| Crystal | Symmetry | Case | Method | Remark | Result |
|---|---|---|---|---|---|
| Mn3BaAs3 | P6_3/m | - | PBEsol | - | volume 18.9 Å³/atom |
| PdSc | Pm-3m | - | r2SCAN | - | density of states within about 0.4 eV of the Fermi level 0.643 states/eV per atom |
| V2Lu2SeO7 | P1 | short dopant–dopant distance | r2SCAN | doubtful | interaction energy of the pair (negative for attraction) -1.417 eV |
| Mo6W5V | Immm | (0 0 1) slab, 6.6 Å thick film | PBEsol | - | surface energy 3.43 J/m2 |
| Sc5PdGa4 | P4/mmm | (110) surface, 4.7 Å film | r2SCAN | - | surface energy 1.30 J/m2 |
| TlLu2F7 | Cmmm | - | PET-MAD-S 1.6 (machine-learned potential) | - | shear modulus (Hill average) 27.58 GPa; Young's modulus (Hill average) 72.72 GPa; Poisson's ratio (Hill average) 0.318; longitudinal speed of sound in a polycrystal 3.839 km/s; transverse speed of sound in a polycrystal 1.982 km/s; elastic Debye temperature 260.8 K |
| Pb5SnS3Te3 | Cm | - | HSE06 | - | onset of strong absorption (10 per μm) 1.736 eV; reflectance at 589 nm 49.84 %; refractive index at 589 nm 5.479; extinction coefficient at 589 nm 1.310; refractive index at 193 nm 1.016; extinction coefficient at 193 nm 1.851 |
| TaPt | Cmcm | (010) surface, 10.4 Å film | PBEsol | - | work function 4.06 eV |
| HfTi4C2N3 | I4mm | - | r2SCAN+D3(BJ)-ATM | - | formation energy -1.63 eV/atom |
| TiAg3Zn12 | P4/mmm | Cd substituting for Ag (site 1 of 2), 1 in 6 | PET-MAD-S 1.6 (machine-learned potential) | - | substitution energy 0.44 eV |
| In6P4AsSb | C2 | neutral O interstitial, 36-atom cell | DD-r2SCANH | - | theoretical widest gap near the Fermi level 0.962 eV; theoretical gap between filled and empty levels 0.962 eV |
| DyAgTe2 | P-421m | (001) surface, 4.7 Å film | HSE06 | - | magnetic moment 1.25 μB/atom |
| CaNi2SiAs | I4mm | neutral As interstitial, 25-atom cell | LDA | - | density of states within about 0.4 eV of the Fermi level 0.466 states/eV per atom |
| AlPdLu | P-62m | - | r2SCAN+rVV10 | doubtful | density of states within about 0.2 eV of the Fermi level 0.571 states/eV per atom |
| RhVAs | - | (100)-oriented film, around 12 Å in thickness | optB88-vdW | doubtful | work function 3.94 eV |
| GaAg2CaS4 | I-42m | (1 0 0) slab, 10.2 Å thick film | r2SCAN | - | work function 6.38 eV |